With r2SCAN molecular dynamics, we obtain for one impact of a neutral 25 eV Ar atom on bare Cu(100) (incident along the normal, aimed at a point 0.1 Å from the highest Cu atom, on a line that passes 0.10 Å from Cu at the top and 1.69 Å from Cu 1.8 Å below the top, slab at 0 K, depths below the host's highest atom, negative above it) (remark: one trajectory, not a mean) a distance from the projectile to the nearest atom at 1.2 fs of 3.97 Å, a distance from the projectile to the nearest atom at 7.1 fs of 3.32 Å, a distance from the projectile to the nearest atom at 13 fs of 2.67 Å, a distance from the projectile to the nearest atom at 19 fs of 2.03 Å, a distance from the projectile to the nearest atom at 25.5 fs of 1.44 Å and a distance from the projectile to the nearest atom at 27 fs of 1.38 Å. With ωB97M-V without VV10//ωB97X-D3(BJ), we obtain for gaseous Co(NH2)(iPr-amd) (name: amido(N,N'-diisopropylacetamidinato)cobalt) a magnitude of the dipole moment of 2.66 D. Calculations on the reaction Ga-O + H2 → Ga-H + H-O of one molecule with one Ga-O bond in Ga2O3 in the amorphous state (mean over 3 typical bonds) with r2SCAN+rVV10 (remark: this method missed its lab check on reaction energies; a learned potential made the glass; the search is unsure in glasses with a metal; reducing the cations instead may be far more favourable; at some sites the attacked bond doesn't fully break) yield a ΔE_rxn (vs. free molecule + empty glass, negative = favourable) of 1.04 eV. With LDA, we obtain for a perovskite (BaZrO3)_8 cell with 1 O missing and Ga occupying 2 of the Zr positions (lowest arrangement found, stress-free, space group Amm2, pseudocubic axes a ≤ b ≤ c, single domain at 0 K and fixed strain) (remark: the same calculation in r2SCAN+rVV10 missed its lab check) a minimum principal static relative permittivity of 32.7, an intermediate principal static dielectric constant of 35.2 and a largest principal component of the total (electronic + ionic) static dielectric tensor of 45.6. With ωB97M-V//ωB97X-D3(BJ), we obtain for the gas-phase dissociation Si(allyl)(OMe)3⁺ → Si(allyl)(OMe)2 + OCH3⁺ (rearranged) (remark: not checked against measurements) an energy of dissociation at 0 K of 3.93 eV. Calculations on a Si atom (in ClSi; bonded to Cl, and to 4 Ta of the surface) of reacted SiHCl3 (split into ClSi (on Ta), H (on Ta) and 2 × Cl (on Ta)) on bare Ta(110) (coverage 0.81 per nm²) with PBEsol ΔSCF on r2SCAN+rVV10 geometries (remark: its lab check passed, but had no case like this; other products may be lower) yield a Si 2p3/2 binding energy (referenced to the Fermi level, calibrated to one measured line) of 99.12 eV. Calculations on Te replacing As adjacent to a Ga vacancy in GaAs (charge -1, spin 1/2, about Cs symmetry, nucleus: As with 4 Ga at 2.45 to 2.47 Å, 4.05 Å from the atom with the most spin) with r2SCAN on HSE06 geometries (remark: sensitive to the k-mesh) yield a Voronoi atomic spin population ρ of 0.037 electrons. Calculations on an O atom (neighbours Ga at 1.84 Å (which has 4 O), Ga at 1.85 Å (4 O), Zn at 1.98 Å (4 O)) in amorphous multicomponent oxide with In, Ga and Zn cations in a mole ratio of 2:1:2 (defect-free, quenched sample 7, 1 eV broadening, energy scale calibrated to ZnO's measured peak) with LAK with a full core hole on r2SCAN geometries (remark: not checked against measurements; a learned potential made the glass) yield an O K-edge absorption cross section at the 1st of 2 peaks of 1.43 Mb and an O K-edge XAS peak cross-section (peak 2 of 2) of 0.88 Mb. Calculations on solid Fe(C8H7)(C5H5) (C8H7 has SMILES CC#Cc1ccc[cH-]1) (molecular crystal, space group P-1, 4 formula units per primitive cell) with PBE0-D4//rev-vdW-DF2 (remark: the same calculation in rev-vdW-DF2 missed its lab check on differences between like compounds) yield a static energy of sublimation ΔE_sub, phonons and molecular vibrations excluded of 91.5 kJ/mol, a heat of sublimation at 298 K of 85.6 kJ/mol and a D4 dispersion contribution to the static sublimation energy of 94.9 kJ/mol. With BEEF-vdW on rev-vdW-DF2 geometries, we obtain for an ordered monolayer of the thiol C11H24OS (R-SH → RS* + H*, R = 11-hydroxyundecyl, H* on a surface anion) on adsorbate-free rutile-type TiO2(110) (3.49 molecules per nm², 2 per cell) (remark: this kind of calculation missed its lab check; sensitive to the slab's thickness; such changes were mostly too negative; protons moved, so the layer isn't quite the equation's product) a surface-dipole contribution to the work function change on coating (vacuum-level step, no band bending) of -1.29 eV. With PBEsol, we obtain for indium atoms randomly occupying silicon lattice sites in NiSi (space group Pnma, no. 62) (12.0 per 100 lattice sites, or 24% of the Si sites) (remark: a cell changed shape, which a film might not allow) an RMS atomic displacement from lattice sites of 0.22 Å and a maximum principal strain across cells, referenced to the volume-matched perfect crystal, with an uncertainty of up to 2 percentage points of 4.7 %. Calculations on a hydroxyl's O at interstitial H (charge +1) in amorphous multicomponent oxide with In, Ga and Zn cations in a mole ratio of 1:1:2 with LAK on r2SCAN geometries (remark: such values missed their lab check; a learned potential made the glass; some sites include a lasting rearrangement of the glass) yield a mean absolute nuclear quadrupole coupling constant C_Q of oxygen-17 across the 3 sites bonded to 1 indium and 1 gallium neighbours of 6.31 MHz, a size of the quadrupole coupling C_Q of ¹⁷O, mean over the 3 sites where it's bonded to 1 In, 1 Ga and 1 Zn of 5.53 MHz, a mean absolute nuclear quadrupole coupling constant C_Q of oxygen-17 across the 9 sites bonded to 1 indium and 2 zinc neighbours of 5.21 MHz and a ¹⁷O NQCC magnitude abs(C_Q), averaged over the 3 sites where it is bonded to 3 Zn of 5.91 MHz. With r2SCAN+rVV10, we obtain for rutile TiO2 with 1 Ti replaced by W and 2 O by N in a supercell of 16 formula units (lowest arrangement found, stress-free, space group Fmm2) (remark: not checked against measurements) an effective CN of W atoms of 5, a maximum displacement of tungsten atoms from their ideal sites of 0.21 Å, a maximum displacement of oxygen atoms from their ideal sites of 0.03 Å and a maximum displacement of nitrogen atoms from their ideal sites of 0.03 Å. With ωB97M-V/C-PCM//B3LYP-D4, we obtain for the aqueous etch step in which H2O cleaves the Si-Si bond of SiF3-Si(GeH3)3 (cluster model of SiGe) (3 further explicit waters, in pure water, an alternative to the lowest path found, associative path) (remark: this method missed its lab check) a largest free energy barrier at 25 °C measured from the reactants or any preceding minimum of 90.4 kJ/mol. With ωB97M-V//ωB97X-D3(BJ), we obtain for the gas-phase dissociative ionization e⁻ + AlMe2(hmds) → AlMe2⁺ + hmds + 2 e⁻ (hmds: bis(trimethylsilyl)amido) (remark: not checked against measurements) a thermochemical threshold Eth(0 K) of 10.97 eV. With BEEF-vdW on rescaled rev-vdW-DF2 geometries, we obtain for Si/Ti-terminated C54-TiSi2(131) with one Ti atom at 2.8 Å depth replaced by Ir (axes a < b < c) (remark: the same calculation in rev-vdW-DF2 missed its lab check on pure metals) a ΔE_sub (Ir from Ir(s), Ti to Ti(s)) of 0.73 eV and an E_seg (vs. equivalent site 4.6 Å deep, negative when this site is preferred) of 0.30 eV. With DD-PBE0 on HSE06 geometries, we obtain for Bi replacing Si in sinoite (Si2N2O) (charge 0, spin 1/2, about C1 symmetry, nucleus: Bi with 1 O at 2.10 Å and 3 N at 2.10 to 2.12 Å, part of the defect, 2.1 Å from the atom with the most spin) a Voronoi atomic spin population ρ of 0.221 electrons. With DD-PBE0 on HSE06 geometries, we obtain for Cl replacing O adjacent to Nb replacing Zr in monoclinic ZrO2 (charge -1, spin 1/2, on the O site with 3 Zr at a mean 2.09 Å, about C1 symmetry, nucleus: Zr with 6 O at 2.03 to 2.26 Å and 1 Cl at 2.61 Å, 3.62 Å from the atom with the most spin) (remark: hardly checked against measurements for such a metal; the isotropic part lacks core polarization) a ⁹¹Zr anisotropic hyperfine coupling constant b (A∥ = a + 2b) of -0.87 MHz. Calculations on Lu replacing Hf in HfO2 (space group Pca21, no. 29) (charge +1, spin 1, about C1 symmetry, nucleus: O with 3 Hf at 2.05 to 2.29 Å, 2.36 Å from the atom with the most spin) with HSE06 (remark: a lower, rearranged state exists; the electron may be partly the host's own) yield a p-projected spin magnetization within the atom's PAW sphere of 0.254 electrons. Calculations on F at the Σ7 (0001) twist grain boundary in hcp Ru (0.75 solute atoms per nm²) with RPBE (remark: the same calculation in r2SCAN missed its lab check) yield a ΔE_seg of the lowest-energy segregation site vs. the most stable bulk Ru site (negative = favourable) of -1.51 eV. Calculations on single-layer CuAlP2Se6 with the CuInP2S6 structure (relaxed from a polar start, dipole pointing up) with HSE06 on r2SCAN+rVV10 geometries (remark: not checked against measurements; another form is lower than the polar one) yield an out-of-plane dipole moment per unit area P_2D (positive upward) of 4.66 pC/m and a ΔV (vacuum above minus vacuum below) of 0.527 V. With r2SCAN+rVV10, we obtain for a Cl atom (in Cl3MoO; bonded to Mo; one of 2 alike) of reacted MoOCl4 (split into Cl3MoO (on Ir and O) and Cl (on Ir)) on Ir(111) with a quarter monolayer of O adsorbed at fcc hollows in a (2×2) pattern (coverage 0.98 per nm²) (remark: other products may be lower) an internuclear distance of the chlorine-molybdenum bond of 2.27 Å and a height h above the top non-H atom of the adsorbate-free slab of 2.5 Å. Calculations on the gas-phase protolysis Ir(cod)Cp + CH3OH → Ir(CH3O)(cod) + CpH (cod: 1,5-cyclooctadiene) with ωB97M-V//ωB97X-D3(BJ) (remark: this method missed its lab check on transition metals' reaction enthalpies) yield a ΔH of reaction at 298 K of 193.4 kJ/mol, a reaction Gibbs free energy (T = 100 °C, p = 1 bar) of 185.7 kJ/mol, a reaction Gibbs free energy (T = 200 °C, p = 1 bar) of 183.7 kJ/mol, a reaction Gibbs free energy (T = 300 °C, p = 1 bar) of 181.8 kJ/mol and a reaction Gibbs free energy (T = 400 °C, p = 1 bar) of 180.0 kJ/mol. With PBEsol on r2SCAN geometries, we obtain for the recoil ejection of F from the surface of initially adsorbate-free Mo(100) slab with F added at an areal density of 7.6 nm⁻² (kick along the outward normal to the F atom, which has 2 F-Mo bonds to the surface and lies 0.01 Å below the highest atom, 0.79 nm² cell at 0 K) (remark: the same calculation in r2SCAN missed its lab check on differences between elements' cohesive energies) a ΔE for removal of neutral F to infinity (all atoms frozen) of 5.88 eV. With DD-r2SCAN, we obtain for Mg on In's site next to a vacancy of In in bixbyite In2O3 (space group Ia-3) (on the In site with 6 O neighbours at a mean 2.18 Å and the In site with 6 O neighbours at a mean 2.19 Å, net spin 2 μB at charge 0 and 1 μB at charge -1) (remark: the carrier changes its orbital on the way; one vibration describes it poorly; the host also self-traps holes; from an extrapolated curve; such barriers missed their lab check, and real ones can be far lower) a ΔEb for hole capture, q = -1 (classical, from potential energy curves along the configuration coordinate) of 0.03 eV and a Marcus hole-capture barrier, q = -1 of 0.02 eV. Calculations on scandium and vanadium co-doped Hf0.5Zr0.5O2, monoclinic P21/c polymorph, 9.38% and 9.38% of cation sites respectively (stress-free, one quasi-random Hf13Zr13Sc3V3O64 cell) with r2SCAN+rVV10 yield an average transverse effective charge Z*T of Sc of 3.94 e, an average transverse effective charge Z*T of Hf of 5.27 e, an average transverse effective charge Z*T of Zr of 5.33 e, an average transverse effective charge Z*T of V of 5.60 e and an average transverse effective charge Z*T of O of -2.60 e. With PBEsol, we obtain for Hf replacing Al adjacent to an Al vacancy in theta-Al2O3 (in the lowest form on its migration path) (remark: a rival form or path lies close; not checked against measurements) a relaxation volume in charge state -2 with the Fermi level at the valence band maximum of 10.3 Å³ and a V_rel (q = -2, EF = CBM) of -4.1 Å³. With ωB97M-V//ωB97X-D3(BJ), we obtain for the gas-phase ion-pair formation e⁻ + Fe(CO)4(NMe3) → Fe(CO)3(NMe3)⁻ + CO⁺ + e⁻ (remark: not checked against measurements; the double hybrid and the other functionals disagree; spin-contaminated) a thermochemical threshold Eth(0 K) of 14.63 eV. With LAK on r2SCAN geometries, we obtain for an O atom (bonded to 2 Ga at 1.76 to 1.81 Å) in amorphous multicomponent oxide with In, Ga and Zn cations in a mole ratio of 1:4:1 (defect-free, quenched sample 7) (remark: such values missed their lab check; a learned potential made the glass) an electric quadrupole coupling constant C_Q of the O-17 nucleus of 4.27 MHz. With r²SCAN, we obtain for the bound B–vacancy pair, with the vacancy on the Ta site, in Ta4N5 (space group I4/m, no. 87) (remark: not checked against measurements) a base-10 logarithm of the number of vacancies per host atom needed to bind half of the boron atoms at 100 °C of -28.3, a base-10 logarithm of the number of vacancies per host atom needed to bind half of the boron atoms at 400 °C of -15.8 and a base-10 logarithm of the number of vacancies per host atom needed to bind half of the boron atoms at 800 °C of -10.1. Calculations on the reaction O-H* + ZnEt2 → O-ZnEt* + C2H6 (first ligand exchange) on OH/NH-terminated β-Si3N4(0001) (6.0 OH nm⁻², 6.0 NH nm⁻²) (1.50 nm² cell) with r2SCAN+rVV10 yield a ΔZPE‡ (transition state minus adsorbed state) of -0.12 eV, a ΔE_ZPE of the TS with respect to the separated reactants of -0.11 eV, a ZPE(adsorbed state before reaction) − ZPE(separated reactants) of 0.01 eV and a zero-point energy correction to the reaction energy from the separated reactants to the separated products of 0.00 eV. Calculations on a Ga atom (neighbours O at 1.81, 1.85 and 1.85 Å; nearest metal In at 2.97 Å; 1.63 Å from the defect) at an O vacancy with one H 2.3 Å away (charge 0; as H on metal; the missing O was bonded to 2 In and 1 Ga; the metals nearest to the vacant site are Ga at 1.6 Å, In at 1.9 Å, In at 3.3 Å, In at 3.4 Å and Ga at 3.6 Å) in amorphous multicomponent oxide with In, Ga and Zn cations in a mole ratio of 2:3:1 with r²SCAN (remark: a learned potential made the glass; this form is never the stable one in HSE06) yield a s-orbital spin population in the atom's PAW sphere of 0.050 electrons, a p-projected spin density integrated over the atomic PAW sphere of 0.077 electrons and a d-orbital spin population in the atom's PAW sphere of 0.017 electrons.